Computed values

GaInCu₂Te₄ in Pmm2 by B1WC (remark: doubtful: it includes the strain energy of another functional's geometry) => ΔE vs. I4̄2m order 3.431 meV per atom
YLu3Cu4C4 in Amm2 by GAM (remark: doubtful: it includes the strain energy of another functional's geometry) => ΔE vs. I4̄2m order 0.274 meV per atom
Hg₃CdS₄ in Amm2 by DFT-PBEsol => ΔE vs. I4̄2m order -0.485 meV per atom
TlHg₂LiTe₄ in C2 by DFT-PBEsol => ΔE vs. I4̄2m order 0.654 meV per atom
Zn₄S₂SeTe in C2 by Stillinger-Weber (force field) => ΔE vs. I4̄2m order -6.650 meV per atom
Cu₂BeSiSe₄ in Pmm2 by DFT-r2SCAN => ΔE vs. I4̄2m order 36.55 meV per atom
SnAg₂BeTe₄ in Ama2 by r2SCAN-L (remark: doubtful: it includes the strain energy of another functional's geometry) => ΔE vs. I4̄2m order 17.20 meV per atom
TiCu₂MgTe₄ in Amm2 by DFT-PBEsol => ΔE vs. I4̄2m order 49.85 meV per atom
AlGaCu₂Se₄ in C2 by DFT-PBEsol => ΔE vs. I4̄2m order -10.32 meV per atom
Ga₂MgTe₄ in Ama2 by AM05 (remark: doubtful: it includes the strain energy of another functional's geometry) => ΔE vs. I4̄2m order 11.36 meV per atom
Li₂MgSiS₄ in Ama2 by PBEsol+D3(BJ) (remark: doubtful: it includes the strain energy of another functional's geometry) => ΔE vs. I4̄2m order 193.2 meV per atom
ZnCu₂GeS₄ in P1 by DFT-PBEsol => ΔE vs. I4̄2m order 5.212 meV per atom
Cu2ZnGeTe4 in Ama2 by DFT-HSE06 (remark: doubtful: it includes the strain energy of another functional's geometry) => ΔE vs. I4̄2m order 2.738 meV per atom
Cu₃AsS₄ in Amm2 by r2SCAN+D4 (remark: doubtful: it includes the strain energy of another functional's geometry) => ΔE vs. I4̄2m order 88.07 meV per atom
AlAgMg₂S₄ in Ama2 by DFT-HSE06 => ΔE vs. I4̄2m order 38.87 meV per atom
MgCdHg2Se4 in Amm2 by TPSSh (remark: doubtful: it includes the strain energy of another functional's geometry) => ΔE vs. I4̄2m order 1.300 meV per atom
AlGaCu₂S₄ in Ama2 by DFT-PBEsol (remark: doubtful: it relaxed to a cell whose proportions differ from the given one's by over 8%) => ΔE vs. I4̄2m order 38.84 meV per atom
In₂CuAgS₄ in Ama2 by DFT-HSE06 (remark: doubtful: it includes the strain energy of another functional's geometry) => ΔE vs. I4̄2m order 36.91 meV per atom
AlZn₂NaSe₄ in P1 by DFT-r2SCAN (remark: doubtful: it includes the strain energy of another functional's geometry) => ΔE vs. I4̄2m order 25.59 meV per atom
Ag2Li2TiS4 in Aem2 by DFT (LDA) (remark: doubtful: it includes the strain energy of another functional's geometry) => ΔE vs. I4̄2m order -24.88 meV per atom
MoLi₂NaO₄ in I4̄ by RPA@r2SCAN => ΔE vs. I4̄2m order 35.87 meV per atom
AgCd2AlSe4 in Pmm2 by PET-MAD-S 1.6 (machine-learned potential) => ΔE vs. I4̄2m order 63.05 meV per atom
MgCd3Te4 in Pc by DFT-HSE06 => ΔE vs. I4̄2m order -0.061 meV per atom
In₂CuNaSe₄ in Ama2 by PBEsol+D3(BJ) => ΔE vs. I4̄2m order 50.24 meV per atom